First-principles data

Task: estimate the hybrid DFT (HSE06) result for Co3Se8 (R-3).
Answer: calculated bandgap energy 0.0 eV